- monoclinic hafnium dioxide (P2_1/c), N interstitial (N_i), total magnetization (μB): 0 for q = +1, 1 for q = 0, metastable minimum for q = 0: HSE06 (remark: depends on the cell's size) (0/+) donor level above the valence band 5.55 eV, donor ionization energy (0/+) 0.17 eV
- lone ruthenium atom on cobalt (0001) carrying 25% of a monolayer of sulfur: r²SCAN+rVV10 (remark: this method missed its lab check on metal adatoms; the added element's arrangement is assumed) energy of adsorption from the free atom (negative for stable adsorption) -5.658 eV
- amorphous Ga2O3 with an O vacancy, independent structural model 2 with 180 atoms: HSE06 + transition-state theory with r²SCAN prefactors (remark: a learned potential made the glass; not checked against measurements) common logarithm of the defect's effective diffusion coefficient in cm² s⁻¹, 100 °C, E_F = E_C, trapping at charge 0 included -33.7, common logarithm of the defect's effective diffusion coefficient in cm² s⁻¹, 200 °C, E_F = E_C, trapping at charge 0 included -26.7, common logarithm of the defect's effective diffusion coefficient in cm² s⁻¹, 300 °C, E_F = E_C, trapping at charge 0 included -22.2, common logarithm of the defect's effective diffusion coefficient in cm² s⁻¹, 400 °C, E_F = E_C, trapping at charge 0 included -19.0
- NO adsorbed on fluorinated α-Al2O3(0001), with 15.3 bridging F per nm², coverage 0.73 per nm², intact: r²SCAN+rVV10 closest nonbonded contact between adsorbate N and surface F 2.96 angstrom, largest Δd(N-O) on adsorption 0.000 angstrom
- gas-phase dissociation IrMe → Ir + CH3: ωB97M-V//ωB97X-D3(BJ) (remark: not checked against measurements) bond dissociation energy at 0 K 2.85 eV
- hydroxylated monoclinic ZrO2(-111), with 4.5 bridging OH per nm², N atom (in C9H24N3Zr; bonded to 2 C and Zr, and to Zr of the surface; one of 2 alike) of the adsorbed product of the step O-H* + Zr(NEtMe)4 → O-Zr(NEtMe)3* + HNEtMe, coverage 0.75 per nm²: PBEsol ΔSCF on r²SCAN+rVV10 geometries (remark: not checked against measurements; the product may have lower forms) N 1s binding energy shift relative to N bonded to 2 C and Zr in gas-phase TEMAZ -0.21 eV
- amorphous InGaZnO4 with a low mass density of 4.75 g cm⁻³, O atom (bonded to 1 In, 1 Ga and 1 Zn at 1.80 to 2.13 Å), defect-free, melt-quenched sample 7: HSE06 on r²SCAN geometries (remark: such values missed their lab check; a learned potential made the glass) nuclear quadrupole coupling constant C_Q of ¹⁷O -5.10 MHz
- ZrSiO4 glass, reaction Si-O + H2O → Si-OH + H-O of one molecule with one Si-O bond, at one 1.64 Å bond picked for a low transition state, with the attacked Si bonded to 4 O, and the leaving O to 1 Si and 2 Zr at angles of 100° and 137° to the bond, at the transition state: r²SCAN+rVV10 (remark: a learned potential made the glass; other bonds change too; the highest of 2 saddles; the attacked bond doesn't fully break) imaginary frequency (rest of the glass fixed) 602 1/cm, Si–O distance (attacked atom to leaving atom) 1.66 angstrom, r(Si_attacked–O_molecule) 2.88 angstrom, distance between the O of the molecule and the transferred H 1.40 angstrom, O(leaving)–H(transferred) distance 1.13 angstrom
- CC(O)CHC(C)O* → CHC(C)O* + CCO* on Rh(211) precovered with 5.6 O atoms/nm², A = 1.07 nm²: rev-vdW-DF2 (remark: not checked against measurements; the layer rearranges into a higher form than its reference, and a lower one may exist; the search may have missed a lower arrangement of the layer) surface reaction energy ΔE, each adsorbate in its own cell -0.19 eV
- neutral Si–N hydrolysis of Si(OH)3-NH2 (Si3N4 cluster model) in water, 4 additional explicit water molecules, pure water, associative mechanism: ωB97M-V/C-PCM//B3LYP-D4 (remark: this method missed its lab check; the change with temperature is unreliable; ωB97M-V's Si-N barriers are far below those from measured etch rates) log10 of the Eyring rate constant per bond (s⁻¹) in pure water at 80 °C 2.6, log10 of the Eyring rate constant per bond (s⁻¹) in pure water at 160 °C 2.5
- a-SiO2 slab with 4.1 surface OH per nm², reaction OctSH → C8H17S* + H* (by S-H scission, opening one of the surface's Si-O bonds; OctSH = 1-octanethiol), surface cell area 2.90 nm², p = 10 Pa: transition-state theory on rev-vdW-DF2//r²SCAN+rVV10 (remark: this method missed its lab check on sticking probabilities; a lower path may exist; one patch of a glass that a learned potential made; the product can fall back, so it assumes a further step that takes 1 s; the slab has a lower form; with estimated vibrations) common logarithm of the net per-site reaction rate in s⁻¹ at 150 °C, competition from other reactions ignored -13.4, common logarithm of the net per-site reaction rate in s⁻¹ at 250 °C, competition from other reactions ignored -13.8, common logarithm of the net per-site reaction rate in s⁻¹ at 350 °C, competition from other reactions ignored -14.1, common logarithm of the net per-site reaction rate in s⁻¹ at 450 °C, competition from other reactions ignored -14.2
- bare cubic TaN(100), distorted, surface N atom (bonded to 5 Ta; 0.6 Å below the surface's top heavy atom; one of 12 alike): r²SCAN+rVV10 (remark: the thin slab distorts; the surface is metastable, as it has a lower form) N-Ta bond length (min) 2.21 angstrom, longest N–Ta bond length 2.31 angstrom
- stack of α-In2Se3-type In2S3 (fourfold side up), α-In2Se3-type In2S3 (fourfold side up) and α-In2Se3-type In2S3 (fourfold side down) (bottom to top) in AcBbA BaCcB CaAbC stacking, sites labeled bottom to top, uppercase for anions and lowercase for cations: LDA (remark: not checked against measurements; rough, as the gap is nearly or fully closed) valence band maximum with respect to the top-surface vacuum level -6.060 eV, conduction band edge with respect to the vacuum level above the slab -6.100 eV
- bulk CuI (F-43m), etch reaction CuI(s) + 2 CO(g) → CuI(CO)2(g): ωB97M-V//r²SCAN+rVV10 (remark: only r2SCAN+rVV10 has a lab check's verdict) overall energy of reaction per atom etched 0.73 eV
- an isolated pair of neutral Nb and Te atoms, lowest electronic state found, spin-unrestricted: scalar-relativistic r²SCAN net number of unpaired spins at a separation of 2.4 Å 3
- a-InZnO (In:Zn = 5:1), In atom (bonded to 5 O; 2.82 Å from the defect) at an O vacancy (charge +2; the missing O was bonded to 4 In; nearest metals In at 2.1 Å, In at 2.2 Å, In at 2.4 Å, In at 2.8 Å and In at 3.6 Å): LAK on r²SCAN geometries (remark: such values missed their lab check, which had only other elements; a learned potential made the glass; the sign means little, as η is near 1) ¹¹⁵In quadrupolar coupling constant C_Q -84 MHz